## CO2 adsorbed on Mo(110) precovered with 7.1 CO per nm², 1.12 nm² cell
rev-vdW-DF2 results
nearest-neighbour O_ads–Mo_surf distance: 2.13 Å
nearest-neighbour C_ads–Mo_surf distance: 2.12 Å
longest oxygen-carbon bond length in the adsorbate: 1.36 Å